First-principles data

dissociation of MoOI<sub>2</sub>* into MoOI* and I* on Si-terminated hexagonal MoSi<sub>2</sub>(10-11) by harmonic transition-state theory on rev-vdW-DF2 (remark: this method missed its lab check on barriers; the barrier may be too low, as DFT didn't follow the whole path) => log10 of the forward rate constant in s⁻¹ (200 °C) 4.5, log10 of the forward rate constant in s⁻¹ (300 °C) 5.9, log10 of the forward rate constant in s⁻¹ (400 °C) 6.8